DFT results

Crystal  Space group  Functional  Anisotropic Eliashberg T_c (r2SCAN, with any spin-orbit correction) [K]
orthorhombic CaRhAl  Pbcm, no. 57  anisotropic Eliashberg theory in r2SCAN  2.7